Calculated properties

RPBE//r2SCAN+rVV10 run on HfF4(100) surface with one added formula unit of HfF4, reaction Hf(hfac)3* + F* → HfF(hfac)3(g) at the added Hf atom (originally bonded to 6 F), surface unit cell of 1.52 nm² (remark: not checked against measurements; a state may be metastable; crowded by its periodic images) finished: desorption energy (E_des) of the etch product = -2.17 eV
harmonic transition-state theory on r2SCAN+rVV10//rev-vdW-DF2 run on reaction Mo(CH2CHCH2)Cp(CO)2* + O* → Mo(CH2CCH2)Cp(CO)2* + OH* on Mo(321) (remark: the same calculation in rev-vdW-DF2 missed its lab check on barriers; the barrier may be far too high, as the path may not begin at the reactant's lowest pose; only an estimate, as no saddle converged) finished: log10 of the forward rate coefficient in s⁻¹ per surface site at 200 °C, for unit coverages of the reactants = -5.9, log10 of the forward rate coefficient in s⁻¹ per surface site at 300 °C, for unit coverages of the reactants = -2.4, log10 of the forward rate coefficient in s⁻¹ per surface site at 400 °C, for unit coverages of the reactants = 0.1, log10 of the reverse rate constant in s⁻¹ at 300 °C, per site at unit coverages = -0.3
optB88-vdW//r2SCAN+rVV10 run on bare Ru(0001) slab, reaction HfCl4 → HfCl3* + Cl* at a full inhibitor layer of ethanol (bound by EtOH → C2H5O* + ½ H2; 5.7 per nm²), less one molecule per cell,, 1.57 nm² surface unit cell (remark: not checked against measurements; a higher saddle may lie on the way; an unconfirmed saddle; the inhibitors move aside, over an unknown barrier) finished: apparent activation energy relative to the separated reactants = -2.43 eV, shift of the transition-state energy by the inhibitor, inhibited less uninhibited surface, each at its best site = -0.18 eV
r2SCAN-D4//ωB97X-D3(BJ) run on gas-phase protolysis MoOCl4 + CH3CH(CH3)OH → MoO(CH3CH(CH3)O)Cl3 + HCl (remark: the same calculation in ωB97M-V missed its lab check on activation energies) finished: enthalpy of the singlet transition state relative to the separated reactants at 298 K = -18.4 kJ mol⁻¹
r2SCAN+rVV10 run on hydroxylated α-Al2O3(0001) surface with 15.3 bridging OH groups per nm², C atom (bonded to 3 H and Al) of intact adsorbed AlMeCl2, areal coverage of 0.73 per square nanometer finished: shortest C–H bond length = 1.09 Å, longest C–H bond length = 1.10 Å, C–Al bond length = 1.95 Å, height above the topmost non-hydrogen atom of the adsorbate-free surface = 2.8 Å
ωB97M-V/SMD//B3LYP-D4 with 12 explicit outer waters run on aqueous [RuO2(H2O)4]²⁺, octahedral, triplet finished: average total IAO charge on the outer-sphere water molecules = 0.77 e
HSE06 on r2SCAN+rVV10 geometries run on perovskite-phase SrHfO3, (111) film, +2% epitaxial strain, P21/c structure (remark: not checked against measurements) finished: calculated energy band gap = 5.65 eV
harmonic transition-state theory on RPBE//rev-vdW-DF2 run on Ta(cyclo[CCHCHCHCH])(CO)4* → Ta(CO)4* + cyclo[CCHCHCHCH]* on Si-terminated TaSi2(10-12) (remark: the surface itself rearranges; the barrier may be far too high, as the path may not begin at the reactant's lowest pose) finished: log10 kf(200 °C) in s⁻¹ = 12.8, log10 kf(300 °C) in s⁻¹ = 13.1, log10 kf(400 °C) in s⁻¹ = 13.1, log10 of the reverse rate constant in s⁻¹ at 300 °C, per site at unit coverages = 3.6
r2SCAN-D4//ωB97X-D3(BJ) run on gas-phase ion-pair formation e⁻ + InMe2(NEt2) → InMe(NEt2)⁺ + CH3⁻ + e⁻ (remark: not checked against measurements) finished: thermochemical reaction threshold ΔE(0 K) = 8.25 eV
HSE06 on r2SCAN geometries run on amorphous In-Ga-Zn oxide (In:Ga:Zn = 2:2:1), O atom (bonded to 2 In and 1 Zn; 3.73 Å from the defect) at interstitial H (charge -1; as a hydroxyl; nearest metals Ga at 2.3 Å, Ga at 2.8 Å, In at 2.9 Å, Zn at 2.9 Å and In at 3.3 Å) (remark: such values missed their lab check; a learned potential made the glass; metals trap two of the electrons, and in HSE06 such forms are almost never as stable as charge +1; includes a lasting rearrangement of the glass) finished: ¹⁷O quadrupole coupling C_Q (eQV_zz/h) = 5.50 MHz
ωB97X-D3(BJ) run on gaseous ZrCl3(NC4H8)⁺, doublet, cation of: trichloro(pyrrolidino)zirconium finished: distance between the central Zr atom and a coordinating Cl atom = 2.286 Å, Zr-N internuclear distance = 2.189 Å, min ∠Cl-Zr-Cl = 115 °, widest Cl–Zr–Cl angle = 116 °, smallest Cl–Zr–N bond angle = 102 °, max. bond angle Cl-Zr-N = 104 °
r2SCAN with a full core hole run on amorphous In-Ga-Zn oxide (In:Ga:Zn = 1:1:4), O atom (neighbours Ga at 1.87 Å (which has 4 O), Zn at 1.95 Å (4 O), Zn at 2.03 Å (5 O), Zn at 2.20 Å (5 O); 3.74 Å from the defect) at an O vacancy (charge +2; the missing O was bonded to 1 In, 1 Ga and 1 Zn; nearest metals Ga at 1.9 Å, In at 2.1 Å, Zn at 2.3 Å, Zn at 3.2 Å and Zn at 3.3 Å) (remark: such values missed their lab check; a learned potential made the glass; includes a lasting rearrangement of the glass) finished: O K-edge absorption onset shift relative to the same atom without the defect = 0.48 eV, ΔE_centroid (O K-edge XAS, relative to the same atom without the defect) = -0.26 eV
PBEsol run on perovskite SrTiO3 with 4 Ba for Sr in 8 formula units, one quasi-random cell, (001) film at -2% biaxial strain, space group P42mc, pseudocubic axes a ≤ b, single domain at 0 K and fixed strain (remark: the same calculation in r2SCAN+rVV10 missed its lab check; for one orientation of the dopants; the cell is polar, so this may be a frozen ferroelectric's response; r2SCAN+rVV10 missed a lab check of how strain shifts anatase's soft mode; omits the quantum motion that keeps real SrTiO3 non-polar) finished: out-of-plane ΔP at 1 MV/cm (softer polarity) = 2.66 μC/cm², dielectric energy storage density under 1 MV/cm perpendicular to the film for the softer field sign = 1.35 J/cm³
HSE06 run on wurtzite Al0.67Sc0.33N with Ca on 2.08% of the cation sites and Si on 2.08% of the cation sites, stress-free, one quasi-random Al30Sc16SiCaN48 cell (remark: this method missed its lab check) finished: calculated energy band gap (counting any defect levels) = 4.72 eV
r2SCAN+rVV10 run on amorphous HfO2 with 6.7 OH groups per square nanometer, reaction O-H* + HfCl4 → O-HfCl3* + HCl (first ligand exchange), surface cell area 1.19 nm² (remark: not checked against measurements; one patch of a glass that a learned potential made) finished: adsorption energy before reaction (negative if bound) = -2.85 eV, reaction energy from separated reactants to separated products = -1.53 eV, reaction energy to the adsorbed product state, referenced to the separated reactants, before desorption = -1.87 eV, ΔE_des of the gaseous product = 0.34 eV
r²SCAN run on face-centered cubic Al, manganese substitutional adjacent to a monovacancy, lowest-energy structure on the migration pathway (remark: a rival form or path lies close; the same calculation in PBEsol missed its lab check) finished: relaxation volume = -8.1 Å3